Relaxed structures from a DFT study of the reaction Si-O + HCl → Si-Cl + H-O of one molecule with one Si-O bond in borosilicate glass with four B to 15 Si (modelled as Si30B8O72)

They can include metastable forms, forms that only their symmetry keeps from distorting, and reference structures, such as a clean host or a free molecule. Many lattices were held, and may come from another functional. Learned potentials proposed many of the starting structures, and made any amorphous part.

A cell of the film after the gas was taken out (8 B, 72 O and 30 Si atoms), relaxed in r2SCAN+rVV10:
110
Lattice="11.3768 0.2237 0.1267 0.2234 11.6565 -0.1698 0.1243 -0.1699 11.7415" pbc="T T T"
O 10.68 2.78 0.148
Si 9.318 6.705 0.424
O 10.156 5.33 0.473
Si 6.511 5.682 0.458
O 5.582 2.41 0.63
Si 11.299 4.202 0.637
O 3.488 4.073 0.832
O 10.636 10.836 0.816
O 7.827 6.433 0.988
Si 6.389 1.105 1.179
O 10.002 7.808 1.383
Si 4.845 3.567 1.523
O 7.86 1.543 1.673
O 5.857 4.818 1.663
O 0.413 3.788 2.047
O 5.561 0.497 2.444
Si 10.91 11.053 2.392
O 1.038 11.36 2.444
O 2.895 0.771 2.517
B 2.351 11.369 2.771
O 4.476 2.853 2.926
Si 9.802 8.343 2.894
O 9.55 3.071 3.043
Si 8.656 1.727 3.069
O 8.259 8.812 3.136
O 10.754 9.62 3.121
O 9.622 0.434 3.222
Si 4.321 1.242 3.154
Si 11.023 3.547 3.52
O 2.981 10.401 3.521
O 10.161 7.161 3.927
O 0.369 2.106 4.177
O 6.812 6.885 4.214
O 7.604 1.935 4.301
O 6.837 4.226 4.437
Si 7.362 8.402 4.412
O 10.944 4.767 4.559
O 6.155 9.444 4.649
O 4.325 1.015 4.752
B 2.72 9.962 4.792
B 7.059 2.991 4.991
Si 10.165 6.067 5.107
Si 7.109 5.638 5.21
O 1.446 9.722 5.199
B 3.336 1.595 5.492
Si 0.607 1.455 5.636
O 8.689 5.603 5.578
O 2.152 0.928 5.656
O 8.309 8.364 5.74
O 3.727 9.736 5.677
O 11.096 0.355 6.049
O 3.471 2.874 5.955
Si 5.286 9.661 6.009
O 6.719 2.844 6.311
Si 0.408 10.308 6.273
O 10.958 6.641 6.387
O 10.566 9.501 6.459
O 6.219 5.856 6.55
O 0.336 2.57 6.767
O 5.77 11.002 6.784
Si 9.068 9.158 6.915
O 5.577 8.397 6.994
O 3.667 6.644 7.053
O 8.349 10.575 7.125
B 3.84 3.15 7.235
O 9.112 2.784 7.327
B 2.999 5.512 7.414
Si 5.258 6.86 7.389
O 1.66 5.47 7.564
Si 7.537 2.579 7.668
O 3.751 4.405 7.71
Si 11.499 6.115 7.818
O 1.027 10.443 7.757
Si 7.041 11.233 7.769
Si 10.554 3.204 7.939
O 4.281 2.124 8.031
O 7.173 1.114 8.207
O 10.639 4.793 8.23
O 9.02 8.288 8.281
O 7.113 3.622 8.837
O 2.298 0.681 8.933
O 11.319 7.272 8.94
O 5.445 6.627 8.983
Si 1.91 10.87 9.026
O 3.134 9.85 9.247
O 6.724 10.523 9.184
O 10.785 2.392 9.308
Si 3.599 1.532 9.371
Si 10.018 8.051 9.539
O 4.674 0.616 10.129
B 7.544 3.635 10.134
B 3.86 9.183 10.186
O 10.371 9.475 10.212
O 3.1 2.722 10.308
Si 4.561 6.577 10.347
O 3.548 5.318 10.367
O 3.597 7.87 10.394
O 1.012 10.876 10.375
Si 5.811 11.024 10.411
Si 9.936 2.044 10.642
O 8.49 2.749 10.579
O 9.731 0.445 10.724
O 9.34 7.099 10.654
O 4.871 9.793 10.884
O 7.007 4.544 10.971
Si 10.86 10.818 10.962
Si 2.892 4.069 11.142
O 1.31 4.286 11.367
O 5.545 6.561 11.629
O 6.801 11.479 11.6
